Crystal	Space group	Method	Remark	Formation enthalpy [eV atom⁻¹]
ScInAl2N4	P2/m	DFT (LDA)	doubtful: it includes the strain energy of another functional's geometry	-1.31